DFT results

crystal & case & method & remark & closest O···Ru contact, O of the molecule to Ru of the surface [angstrom] & closest H···O contact, H of the molecule to O of the surface [angstrom] & maximum fractional increase in the molecule's O-H bond length upon adsorption [%] & Bader charge of the adsorbate [e] \\
\hline
bare (0001) face of ruthenium & H2O adsorbed on a full inhibitor layer of 2,2,6,6-tetramethyl-3,5-heptanedione (enol) (bound by Hthd → C11H19O2* + ½ H2; 1.9 per nm²), 1.57 nm² surface unit cell & r2SCAN+rVV10 & the reference surface relaxed to a lower form & 2.24 & 1.64 & 4 & 0.06 \\